formula	space group	case	functional	remark	result
ordered Hf0.5Zr0.5N	P-6m2	-	r2SCAN meta-GGA	-	DOS within ~0.4 eV of E_F 0.242 states/eV per atom
BiSbSeTe2	R3m	sheet, 2-layer-thick film	HSE06 hybrid DFT	doubtful	ionization energy 5.01 eV
HfNbCN	R3m	W substituting for Nb, 1 in 7	r2SCAN meta-GGA	-	DOS within ~0.4 eV of E_F 0.309 states/eV per atom
InAgSe2	P3m1	(11-20) surface plane, d_slab = 8.6 Å	MACE-MPA-0 (machine-learned potential)	-	surface formation energy 0.15 J/m²
ordered GaP0.4As0.4Sb0.2	R3m	(11-20) surface plane, d_slab = 8.1 Å	DFT-LDA	-	theoretical smallest valence-to-conduction band gap at the same k-point 1.244 eV
NbSSe	-	P substituting for Se in a sheet, 14.3% P	DFT (PBEsol)	-	DOS within ~0.4 eV of E_F 0.658 states/eV per atom
CaF2-type CoSi2	-	(111) surface plane, d_slab = 9.2 Å	SevenNet-0 (machine-learned potential)	-	surface formation energy 0.90 J/m²
PbSrO3	Imma	-	DFT (PBEsol)	-	G_Hill 45.01 GPa; Hill Young's modulus E_H 119.7 GPa; frequency of the highest optical mode at Γ in the computed cell 597.3 cm^-1; ν (Hill average) 0.330; aggregate compressional wave velocity V_P 4.807 km s⁻¹; polycrystalline transverse sound velocity 2.422 km s⁻¹